Computed values

rhombohedral Bi1 Sb2 Sn4 (R-3m) | r²SCAN+rVV10 | R at λ = 450 nm: 88 % | R at λ = 550 nm: 88 % | R at λ = 633 nm: 87 % | R at λ = 650 nm: 87 %